DFT results

## Zr2CB (No. 99)
SCAN results
remark: doubtful: it includes the strain energy of another functional's geometry
formation energy: -0.73 eV/atom

## HfCo2Si2 (No. 139)
DFT-r2SCAN results
formation energy: -0.70 eV/atom

## NbMoCo6 (P4/mmm)
DFT-PBEsol results
formation energy: -0.08 eV/atom

## ordered Cd0.5Hg0.5S0.5Se0.5 (No. 156)
PBEsol+D3(BJ) results
formation energy: -0.39 eV/atom

## BaCaZn (P4/nmm)
DFT-PBEsol results
formation energy: -0.12 eV/atom

## FeAlGa (No. 43)
SevenNet-0 (machine-learned potential) results
formation energy: -0.24 eV/atom

## TaGa2Al (No. 139)
r2SCAN+SOC results
formation energy: -0.22 eV/atom

## ordered Ta0.5Nb0.5W (No. 10)
WC results
remark: doubtful: it includes the strain energy of another functional's geometry
formation energy: -0.06 eV/atom